DFT results

RhSn4 (Ccce) by r2SCAN => density of states within about 0.2 eV of the Fermi level 0.338 states/eV per atom
Sc4GaC2Bi (P-6m2) by PET-OMat-S (machine-learned potential) => elastic constant C44 46.56 GPa, Poisson's ratio (Hill average) 0.227, longitudinal speed of sound in a polycrystal 5.462 km/s, transverse speed of sound in a polycrystal 3.247 km/s, elastic Debye temperature 406.4 K
NiCu2Al (I-4m2), neutral Al-on-Ni antisite, 32-atom cell by vdW-DF => density of states within about 0.4 eV of the Fermi level 0.394 states/eV per atom
Cu2ZnSnS4 (I-42m) by evGW0@r²SCAN => calculated widest gap near the Fermi level 0.518 eV, calculated gap between filled and empty levels 0.518 eV
ZrPd2In (P4/mmm), (110) surface, 4.8 Å film by LDA (remark: doubtful: it includes the strain energy of another functional's geometry) => surface energy 1.39 J/m2
CrPd3Cu3, (0001) film, about 11 Å thick (on the ordered crystal's own axes) by PBEsol (remark: not the ground state) => net moment 0.55 μB/atom
K2VCl3F (Immm), (010) surface, 12.2 Å film by PBEsol (remark: not the ground state) => net moment 0.43 μB/atom
FeCo5Pd2 (P3m1) by EAM (force field) => shear modulus (Hill average) 55.46 GPa, Young's modulus (Hill average) 150.2 GPa, elastic constant C11 247.8 GPa, elastic constant C12 153.3 GPa, elastic constant C13 114.4 GPa, elastic constant C33 288.1 GPa
ordered NbW0.5Mo0.5Se4 (P-6m2), bismuth-on-niobium substitution (BiNb), substitution level 1/6 by mBEEF => density of states within about 0.4 eV of the Fermi level 0.326 states/eV per atom
HgZn2SSe2 (Imm2) by Stillinger-Weber (force field) => bulk modulus 67 GPa
Yb2OS2 (P2_1/c), (010) surface plane, 10.0 Å slab by HSE06 (remark: 4f levels left out) => ionization energy 6.46 eV
TaCu4Zn5 (P4/mmm), neutral copper on the zinc site (CuZn) (site 1 of 3), 40-atom supercell by r2SCAN => density of states within about 0.4 eV of the Fermi level 0.286 states/eV per atom